Calculated properties

(001)-oriented monoclinic HfO2 after surface hydroxylation (7.6 × 10¹⁴ OH/cm² in bridging sites), O atom (bonded to H and C; donating an H bond to O) of intact adsorbed acetylacetone (enol), adsorbed at a surface density of 0.95 × 10¹⁴ per cm² by r²SCAN on r²SCAN+rVV10 geometries (remark: at best metastable, as a reacted form is lower) → Bader charge of O (ground state) -1.27 e, Bader charge of O (with the core hole, counting its charge) -0.75 e, adsorbate's gain of Bader electrons with the core hole (which overstates the charge transfer) 0.15